Simulation summary

- Zr(NMe2)4 adsorbed on Si0.5Ge0.5(100)-(2×1), with one Cl on each dimer atom, coverage 0.82 per nm², intact: r2SCAN+rVV10 (remark: the gap nearly closes, so it's sensitive to the cell and method; one random arrangement of the alloy; at best metastable, as a reacted form is lower in r2SCAN+rVV10) shortest nonbonded distance from Zr of the adsorbed species to Cl of the substrate surface 4.08 angstrom, largest Δr(Zr–N) upon adsorption 0.015 angstrom